First-principles data

Compound & Space group & System & Functional & Result \\
\hline
YNi₂Si₂ & I4/mmm, #139 & - & r2SCAN+rVV10 & average DOS within approximately ±0.2 eV of the Fermi level 0.584 states/eV per atom \\
Al2PAs & R-3m & +2.4% biaxial strain in the (0001) plane, other dimensions held & revTPSS & average DOS within approximately ±0.2 eV of the Fermi level 0.339 states/eV per atom; strain energy 12.81 meV/atom; average in-plane stress (tensile positive) 4.818 GPa \\
LaRhGa₅ & P4/mmm, #123 & - & WC & average DOS within approximately ±0.2 eV of the Fermi level 0.318 states/eV per atom \\
V₂B₃ & Cmcm, #63 & uniaxial strain ∥ [100]: +1% & r2SCAN+rVV10 & average DOS within approximately ±0.2 eV of the Fermi level 0.382 states/eV per atom; strain energy 1.221 meV/atom; σ (uniaxial, tension positive) 4.626 GPa \\